We ran r²SCAN on AuSiAs (space group R3m) and found that its E_g (r2SCAN, no SOC) is 1.03 eV. When lanthanum niobium iridium germanide (La2NbIr3Ge4) (space group P-4m2) is calculated with r²SCAN, the formation enthalpy is -0.77 eV per atom. We ran r²SCAN on Zr6VRh5 intermetallic (space group Immm) and found that its average Zr Bader charge is 1.46 e, its average V Bader charge is 0.08 e and its average Rh Bader charge is -1.76 e. When Zn3Mn2Ta6O20 (space group P1) is calculated with r2SCAN+U, the effective DOS N_v (T = 300 K) is 4.7e+20 cm^-3, the energy offset ΔE to the next same-spin valence band is 0.29 eV and the separation of the valence-band edges of the two spin channels is 0.03 eV. When Am(OH)3 (space group P6_3/m) is calculated with r²SCAN, the H 1s orbital occupancy per atom is 0.3 and the VBM-referenced center of mass of the occupied H 1s partial DOS is -7.22 eV. When yttrium rhodium silicide (YRh3Si2) (space group P6/mmm) is calculated with r²SCAN, the average Y Bader charge is 1.84 e, the average Rh Bader charge is -1.00 e and the average Si Bader charge is 0.58 e. We ran r2SCAN+rVV10 on yttrium carbide (Y3C) (space group Immm) and found that its largest sphere-integrated spin magnetic moment is 0.21 Bohr magnetons. We ran r²SCAN on HfZr3Nb8 (space group R3m) and found that its magnetic moment per atom is 0.16 μB per atom. When CrFe5 intermetallic (space group C2/m) is calculated with r²SCAN, the d ln μ/d ln V of the magnetic moment μ is 0.94 and the bulk modulus of elasticity is 152 GPa. When Sn-119 Moessbauer spectrometry of indium tin telluride (In3Sn4Te8) (space group C2/m) is calculated with r2SCAN+rVV10, the mean isomer shift δ with respect to CaSnO3 or SnO2 is 3.21 mm/s. We ran r²SCAN on LaGa6 intermetallic (space group P4/nbm) and found that its Bader volume averaged over La sites is 23.0 Å^3 and its Bader volume averaged over Ga sites is 19.9 Å^3. When Hf2TiNi2Pd2As4 (space group Pm) is calculated with r²SCAN, the partial DOS of Hf 5d states at E_F per eV and Hf atom is 0.18, the partial DOS of Ti 3d states at E_F per eV and Ti atom is 0.37, the partial DOS of Ni 3d states at E_F per eV and Ni atom is 0.16, the partial DOS of Pd 4d states at E_F per eV and Pd atom is 0.072, the partial DOS of As 4s states at E_F per eV and As atom is 0.005 and the partial DOS of As 4p states at E_F per eV and As atom is 0.069. When Ca2LaZn2Ga2 intermetallic (space group R-3m) is calculated with r²SCAN, the width of the photon-energy range with hyperbolic dispersion is 0.00 eV and the average imaginary part of the interband relative permittivity (800–2500 nm) is 30. We ran r2SCAN+rVV10 on C7H11N3O5 (space group P2_1) and found that its nearest-neighbour H–O distance is 0.97 Å, its nearest-neighbour H–N distance is 1.03 Å, its nearest-neighbour C–H distance is 1.09 Å, its nearest-neighbour C–O distance is 1.22 Å and its nearest-neighbour C–N distance is 1.37 Å. When rubidium silver plutonium oxide (Rb2AgPu3O12) (space group R-3m) is calculated with r2SCAN+U, the μ_0M_s is 0.037 T. When Ca2LaZn2Si2 (space group R-3m) is calculated with r2SCAN+rVV10, the Si 3p orbital occupancy per atom is 3.9 and the centre of gravity of the occupied Si 3p states with respect to the Fermi energy is -2.49 eV. We ran r²SCAN on lanthanum yttrium nickel germanide (LaYNi2Ge2) (space group P-3m1) and found that its reflectance at 450 nm is 39 %, its reflectance at 550 nm is 42 %, its reflectance at 633 nm is 62 % and its reflectance at 650 nm is 63 %. When erbium rhodium silicide (Er2RhSi3) (space group P6_3/mmc) is calculated with r²SCAN, the interband ε_2 at 0.5 eV is 29, the interband ε_2 at 0.75 eV is 28, the interband ε_2 at 1 eV is 26, the interband ε_2 at 1.25 eV is 17, the interband ε_2 at 1.5 eV is 19 and the interband ε_2 at 2 eV is 23. When Ir2MoIn intermetallic (space group P4/mmm) is calculated with r²SCAN, the absolute value of the nuclear quadrupole coupling constant of indium is 105 MHz and the In NQR frequency ν_NQR (highest line) is 17.5 MHz. We ran r²SCAN on La2CoAgIn (space group P4/mmm) and found that its nearest-neighbour Co–In distance is 2.46 Å, its nearest-neighbour La–Co distance is 2.61 Å and its nearest-neighbour La–Ag distance is 3.59 Å. When Nd2Ni2Al (space group Immm) is calculated with r²SCAN, the elastic constant C11 is 135 GPa, the elastic constant C12 is 57.8 GPa, the elastic constant C13 is 80.6 GPa, the elastic constant C22 is 132 GPa, the elastic constant C23 is 54.9 GPa and the elastic constant C33 is 113 GPa. We ran r2SCAN + spin-orbit coupling on francium sodium actinium chloride (Fr2NaAcCl6) (space group Fm-3m) and found that its magnitude of the valence-band spin splitting is 0.00 meV, its spin-splitting parameter α of the valence band is 0.00 eV Å, its energy separation of the spin-split conduction bands is 0.00 meV and its spin-splitting parameter α of the conduction band is 0.00 eV Å. We ran r²SCAN on Zr6Rh5Pt intermetallic (space group Immm) and found that its formation enthalpy is -0.83 eV per atom. When radium iron fluoride (RaFe2F7) (space group P-1) is calculated with r2SCAN+U shifted to the HSE06 gap, the index of refraction at 589 nm along a principal axis tilted 44° from b is 1.61, the principal refractive index at 589 nm (51° from a) is 1.62 and the principal refractive index at 589 nm (40° from a) is 1.64.